First-principles data

According to GGA-PBEsol, Sn₂CP₄ (Aea2) has an electronic DOS in a window of about ±0.4 eV centered on the Fermi energy of 0.238 states/eV per atom, a Hill-averaged shear modulus GH of 8.78 GPa, a Young's modulus (Voigt–Reuss–Hill average) of 23.27 GPa, a Poisson's ratio (Voigt–Reuss–Hill average) of 0.325, a longitudinal sound speed in the polycrystalline material of 3.007 km s⁻¹ and a speed of sound (shear waves, polycrystal) of 1.533 km s⁻¹.

At the HSE level, Nb₂W₅ (R3̄m) ((0001) in-plane biaxial strain of -0.5%) (remark: doubtful: differences from other cells or methods may come from unequal k-meshes, smearings or other settings; without LO-TO splitting) shows a highest optical phonon frequency at Γ of 252 cm-1.

At the SCAN+rVV10 level, V₄MoC₄ (I4/m) shows an electronic DOS in a window of about ±0.2 eV centered on the Fermi energy of 0.450 states/eV per atom.

According to CHGNet 0.3.0 (machine-learned potential), Co2HfSi2 (I4/mmm) (+1.5% biaxial strain in the (100) plane, other dimensions held) (remark: without LO-TO splitting) has a highest optical phonon frequency at Γ of 355 cm-1.

According to evGW@r2SCAN, K₂HfCl₂I₄ (C2/m) has a calculated energy gap of 5.02 eV.

At the r²SCAN level, Mn₂FeZn (P4/mmm) (remark: doubtful: it relaxed to a cell whose proportions differ from the given one's by over 8%; without LO-TO splitting) shows a highest optical phonon frequency at Γ of 256 cm-1.

According to GGA-PBEsol, H₄PbNCl₃ (R3) (remark: without LO-TO splitting) has a highest optical phonon frequency at Γ of 3291 cm-1.

According to GGA-PBEsol, CuLuS₂ (R3̄m) has a ΔHf of -1.23 eV per atom.